RuNbS4 in #62 / r2SCAN+rVV10 / average volume per atom 17.2 Å3/atom
CrYLaO6 in #1 / DFT (r2SCAN) / average volume per atom 14.0 Å3/atom
CoSnF7 in P21/c / HSE06+D3 / average volume per atom 13.6 Å3/atom
NbCa3O5 in #12 / hybrid DFT (HSE06) / average volume per atom 14.2 Å3/atom
GaGdO2 in #166 / DFT (r2SCAN) / average volume per atom 17.4 Å3/atom
In2FeTe4 in #164 / r2SCAN+rVV10 / average volume per atom 32.6 Å3/atom
Ge2N in #2 / DFT (r2SCAN) / average volume per atom 17.2 Å3/atom
BeCuO2 in #131 / r2SCANh / average volume per atom 8.6 Å3/atom